DFT results

Task: estimate the HSE12 result for the (100) face of NbPt4Pd2 (#12) (film 8.7 angstroms in thickness).
Answer: computed band-gap energy 0.00 eV

Q: What does LDA give for the (010) face of Tl3Cd2I7 (#55) (film 14.7 angstroms in thickness)?
A: The conduction band minimum below the vacuum level is 3.89 eV.

Q: What does HSE06 give for a Pb atom occupying an Al lattice site (PbAl) (site 2 of 2) in dialuminum tritelluride (#9) (on 1 of 24 sublattice sites)?
A: The computed largest spacing between adjacent energy levels near the Fermi level is 1.535 eV and the computed electronic gap between occupied and empty levels is 0.000 eV.
In experiments on undoped Al2Te3 (phase not stated), the band gap is 2.4 eV.

Q: What does r²SCAN+rVV10 give for a Cu atom occupying a Fe lattice site (CuFe) in lithium iron(II) phosphate (#63) (on 1 of 4 sublattice sites) (remark: doubtful: the reference from which the result counts may be unsound)?
A: The ΔE_sub is 1.04 eV.

Q: What does r²SCAN+SOC give for the (001) face of LaFeAl4 (#51) (film 6.9 angstroms in thickness)?
A: The computed band-gap energy is 0.00 eV.

Task: estimate the HSEsol result for the (010) face of MgPb2Sn2Se5 (#44) (film 12.0 angstroms in thickness).
Answer: computed smallest valence-to-conduction band gap at the same k-point 1.293 eV

Task: estimate the PBEsol result for a Nb atom occupying a Cd lattice site (NbCd) in černýite (copper cadmium tin sulphide) (on 1 of 4 sublattice sites).
Answer: computed electronic gap between occupied and empty levels 0.000 eV

Task: estimate the r2SCAN result for a sheet of Hf3V2S10 (C2/m) (1 layer).
Answer: mean density of states in a window of roughly ±0.2 eV centred on E_F 0.335 states/eV per atom, spin polarization P close to the Fermi level 92.00 % and largest on-site spin moment 1.102 Bohr magnetons

Task: estimate the SevenNet-l3i5+D3(BJ) (machine-learned potential) result for Al6NAsSb4 (C2).
Answer: bulk elastic modulus 64 GPa

Q: What does vdW-DF3-opt2 give for Y2Rh2Zn (C2/c)?
A: The mean density of states in a window of roughly ±0.2 eV centred on E_F is 0.533 states/eV per atom.

Q: What does optB88-vdW give for a Bi atom occupying a Zr lattice site (BiZr) (site 3 of 7) in Zr7TaC4N4 (#6) (on 1 of 21 sublattice sites)?
A: The mean density of states in a window of roughly ±0.4 eV centred on E_F is 0.310 states/eV per atom.

Q: What does PET-MAD-S 1.6 (machine-learned potential) give for Sr4Cu3Pd (#6)?
A: The bulk elastic modulus is 29 GPa.

Task: estimate the r2SCAN result for MnZnTi2O6 (#146).
Answer: largest on-site spin moment 4.238 Bohr magnetons

Task: estimate the PBEsol result for an Ir atom occupying a Co lattice site (IrCo) in Heusler Co2FeSi (on 1 of 16 sublattice sites).
Answer: mean density of states in a window of roughly ±0.4 eV centred on E_F 1.060 states/eV per atom, spin polarization P close to the Fermi level -66.12 %, net spin magnetization integrated over the cell 41.57 Bohr magnetons and largest on-site spin moment 2.728 Bohr magnetons

Task: estimate the r²SCAN+D3(BJ)-ATM result for the neutral As vacancy (VAs) in TeAsI (#12) (36-atom supercell, referenced to the pure elements) (remark: doubtful: it includes the strain energy of another functional's geometry).
Answer: formation energy 1.45 eV

Q: What does SCAN+rVV10 give for the (100) surface of TiCoPtGa (I-4m2) (7.7 Å film)?
A: The workfunction is 4.43 eV.

Q: What does rev-vdW-DF2 give for the neutral In vacancy (VIn) in BaAuIn2Ge (#107) (simulation box of 25 atoms)?
A: The mean density of states in a window of roughly ±0.4 eV centred on E_F is 0.359 states/eV per atom.

Task: estimate the HSE06+D3 result for an atomically thin sheet of Mo2S3Te (#10) (1 monolayer).
Answer: computed band-gap energy 2.04 eV

Task: estimate the r²SCAN+rVV10 result for CuAg3Mo2Te8 (#22).
Answer: cell volume per atom 30.9 Å3/atom

Task: estimate the r2SCAN result for neutral interstitial H (H_i) in HfPd2Ag (#123) (simulation box of 32 atoms).
Answer: max. displacement of host atoms 0.122 angstrom

Q: What does HSE06 give for a (100) film of In8Al (about 10 Å thick, with Ga for the outermost In)?
A: The workfunction is 3.95 eV.

Task: estimate the LDA result for neutral interstitial Cu (Cu_i) in InAl7P5As3 (#8) (32-atom supercell, referenced to the pure elements) (remark: doubtful: it includes the strain energy of another functional's geometry).
Answer: formation energy 1.99 eV

Q: What does BLYP give for the (11-20) face of FeCo2Ni (#160) (film 4.9 angstroms in thickness)?
A: The mean density of states in a window of roughly ±0.2 eV centred on E_F is 1.118 states/eV per atom, the spin polarization P close to the Fermi level is -68.67 % and the largest on-site spin moment is 3.003 Bohr magnetons.

Task: estimate the r2SCAN result for the (10-10) face of HP-LaPdSn (film 6.6 angstroms in thickness) (remark: doubtful).
Answer: mean density of states in a window of roughly ±0.2 eV centred on E_F 0.684 states/eV per atom

Task: estimate the HSE06 result for the (100) face of Pt2Al (#62) (film 5.4 angstroms in thickness) (remark: doubtful: the cells may differ in a second way, such as a distortion that only some of them made, so their differences needn't come from the stated change).
Answer: workfunction 4.55 eV

Task: estimate the PBEsol result for Hf4InGaN2 (#187).
Answer: bulk elastic modulus 164 GPa

Q: What does r2SCAN give for Pt8CuAg3Ga4 (#71)?
A: The cell volume per atom is 15.0 Å3/atom.

Q: What does MGGAC give for SrRh2As2 (I4/mmm)?
A: The computed band-gap energy is 0.00 eV.

Task: estimate the PBEsol result for Cd substituting for Sr in Sr2SnO4 (P42/ncm) (1 in 8).
Answer: ΔE_sub 4.22 eV

Task: estimate the r2SCAN result for the (100) face of BaZrN2 (#129) (film 6.2 angstroms in thickness).
Answer: conduction band minimum below the vacuum level 1.29 eV

Task: estimate the r2SCAN result for Mg4Zn3NiO8 (P3m1) (remark: doubtful: the run may have ended in a false, metastable or unconverged electronic or spin state).
Answer: mean density of states in a window of roughly ±0.4 eV centred on E_F 0.165 states/eV per atom and spin polarization P close to the Fermi level -99.55 %

Task: estimate the r²SCAN+rVV10 result for RuRhNi2 (#119).
Answer: ΔE_f 0.07 eV/atom